DFT results

## the aqueous cleavage of the Si-N bond of Si(NH2)F2-N(SiH3)2 (a cluster model of silicon nitride) by HF with H3O⁺, 3 further explicit waters, etchant at 1 mol/L, its parts already together, an alternative to the lowest path found, associative path
r2SCAN-D4/SMD//B3LYP-D4 results
remark: this method missed its lab check; ωB97M-V's Si-N barriers are far below those from measured etch rates
ΔG‡ at 25 °C (maximum rise in G from the reactants or any prior minimum): 30.2 kJ/mol

## HF-induced splitting of InCl2(H2O)-AsH2 (InAs model cluster) at its In–As bond under aqueous conditions, plus 3 explicit H2O, etchant conc. 1 M, route beginning with attachment of the incoming group to the metal
LC-ωPBE-D3(BJ)/SMD//B3LYP-D4 results
remark: this method missed its lab check; the metal has fewer neighbors than in many solids, so may react far more easily than its film; the metal may hold too few waters; ωB97M-V's barriers on metals are below measured ones
ΔG‡ at 25 °C (maximum rise in G from the reactants or any prior minimum): 50.5 kJ/mol
base-10 logarithm of the per-bond Eyring rate in s⁻¹ at 25 °C and an etchant concentration of 1 mol L⁻¹: 3.9